Computed values

Crystal & System & Theory & Remark & B 1s binding energy shift relative to defect-free bulk in the initial-state approximation (single atom 2.2 Å from the defect centre) [eV] & B 1s binding energy shift relative to defect-free bulk in the initial-state approximation (single atom 2.3 Å from the defect centre) [eV] & B 1s binding energy shift relative to defect-free bulk in the initial-state approximation (single atom 3.0 Å from the defect centre) [eV] & B 1s binding energy shift relative to defect-free bulk in the initial-state approximation (single atom 3.1 Å from the defect centre) [eV] & B 1s binding energy shift relative to defect-free bulk in the initial-state approximation (single atom 3.4 Å from the defect centre) [eV] & Initial-state B 1s ΔBE referenced to the defect-free host (1 atom, distance to defect center 3.7 Å, algebraic minimum over 2 nonequivalent sites at that distance) [eV] \\
\hline
h-boron nitride & C$_{B}$–Mg$_{B}$ complex, defect charge 0, lattice constants taken from experiment & DFT (r2SCAN) & such values missed their lab check, which had only other elements & 0.06 & -0.47 & -0.95 & -0.94 & -1.07 & 0.37 \\